We ran DFT (PBEsol) on ZrTa5B6 in C2/m (biaxially strained by -2% in the (001) plane) and found that its N(E) within ~0.4 eV of EF is 0.205 states/eV per atom, its strain energy Es is 15.53 meV atom⁻¹ and its average in-plane stress (tensile positive) is -10.49 GPa.

We ran HSE06+D3(BJ) on W2VSnS8 in Imm2 (-0.75% biaxial strain in the (010) plane) (remark: doubtful: the cells may be in different spin or electronic states, so their differences needn't come from the stated change) and found that its N(E) within ~0.4 eV of EF is 0.149 states/eV per atom, its spin polarization ratio near the Fermi energy is 34.12 % and its maximum site-projected spin moment is 1.352 μB.

We ran r2SCAN+rVV10 on Fe3SnTe2 in P63/mmc and found that its N(E) within ~0.4 eV of EF is 0.600 states/eV per atom, its spin polarization ratio near the Fermi energy is -35.33 %, its GH is 17.58 GPa, its isotropic Young's modulus in the Voigt–Reuss–Hill (VRH) scheme is 46.38 GPa, its elastic tensor component C11 is 112.4 GPa and its elastic tensor component C12 is 78.40 GPa.

When Rh6PdCu in C2/m (+0.75% biaxial strain in the (001) plane) is calculated with DFT (PBEsol), the N(E) within ~0.4 eV of EF is 1.358 states/eV per atom, the strain energy Es is 2.084 meV atom⁻¹ and the average in-plane stress (tensile positive) is 3.208 GPa.

We ran DFT (r2SCAN) on Ba4Cu2Au in P1 (ordered variant in P1) and found that its N(E) within ~0.4 eV of EF is 0.779 states/eV per atom and its energy relative to the C2/m ordering is -3.570 meV atom⁻¹.

When Nb15Co in Cmmm is calculated with HSEsol, the N(E) within ~0.4 eV of EF is 0.960 states/eV per atom.

We ran HISS on MnIr3 in I4/mmm (FM configuration) and found that its N(E) within ~0.4 eV of EF is 0.430 states/eV per atom, its spin polarization ratio near the Fermi energy is 18.25 % and its maximum site-projected spin moment is 4.205 μB.

We ran hybrid DFT (HSE06) on KBaMo6Se6 in P-6 and found that its N(E) within ~0.4 eV of EF is 0.198 states/eV per atom.

When Pd2Pt7AuAg in Cm is calculated with WC, the N(E) within ~0.4 eV of EF is 1.322 states/eV per atom.

We ran DFT (PBEsol) on tin(IV) selenide (SnSe2) in Fd-3m (with the lattice vectors of SnS2) and found that its N(E) within ~0.4 eV of EF is 0.309 states/eV per atom.

When monoclinic tungsten violet oxide ((001) in-plane biaxial strain of +1.5%, no out-of-plane cell relaxation) is calculated with DFT (r2SCAN), the N(E) within ~0.4 eV of EF is 0.193 states/eV per atom and the average in-plane stress (tensile positive) is 8.138 GPa.

When Pt6Zn3Al2Ga in Cmmm is calculated with GAM, the N(E) within ~0.4 eV of EF is 0.279 states/eV per atom.